* K6Mn7Sb3O18 (space group P-1, No. 2): r2SCAN+U energy above the convex hull of competing phases 25 meV per atom
* Ra2DyBiO6 (space group Fm-3m, No. 225): r2SCAN+rVV10 energy cost of O2 loss 4.85 eV per molecule, mass of O2 liberated in step 1 per unit mass of starting material 1.7 %
* Mg3Zr5Cu2Cd2 (space group F-43m, No. 216), without spin polarization: r²SCAN mass density 5.86 g/cc, cohesive energy (E_coh) 3.69 eV per atom, DOS at EF 0.496 per eV per atom
* Ni4MnO5 (space group R-3m, No. 166), transition: Néel: PBE+U linear response Curie-Weiss temperature from linear response -432 K, magnon bandwidth from linear-response theory 115 meV, magnon velocity from linear response 28.3 km/s
* Fe2WO6 (space group I4122): GGA-PBE mass density 1.82 g/cc, energy above the convex hull of competing phases 111 meV per atom, cohesive energy (E_coh) 5.67 eV per atom
* CaGeN2 (space group I-42d): PBEsol, quasi-harmonic to first order orientationally averaged linear TEC α at T = 300 K (GGA-PBEsol) 7.1 ×10⁻⁶ K⁻¹, average αL (PBEsol, 300–1000 K) 8.5 ×10⁻⁶ K⁻¹, average Grüneisen parameter at 300 K (PBEsol) 0.91, PBEsol thermal pressure coefficient at 300 K 2.15 MPa/K
* Fe3Ni4Sb4 (space group I-42m, No. 121): r²SCAN ΔHf -0.09 eV per atom
* PrHg4Zn2 (space group I4/mmm, No. 139): r²SCAN (remark: 4f moments left out) net magnetization 0.00 μB/atom
* Rb2CrHfO4 (space group P2/m, No. 10): r²SCAN volume per atom 15.6 A^3/atom
* Cs3AuF6 (space group C2/m, No. 12): r²SCAN net magnetization 0.00 μB/atom
* Be2As2O7 (space group Imm2, No. 44): r2SCAN+rVV10 ΔHf -1.72 eV per atom
* LiRe4O12 (space group I4/mmm, No. 139): r²SCAN net magnetization 0.00 μB/atom
* Hf4V2O11 (space group C2/m): GGA-PBE mass density 7.29 g/cc, energy above the convex hull of competing phases 85 meV per atom, cohesive energy (E_coh) 7.19 eV per atom
* UCoC2 (space group P4/nmm, No. 129): r²SCAN ΔHf -0.15 eV per atom
* BaLuF5 (space group P4/mmm, No. 123): r²SCAN volume per atom 13.7 A^3/atom
* Tl2Ba2O5 (space group Pnma, No. 62): HSE computed minimum direct band gap 1.23 eV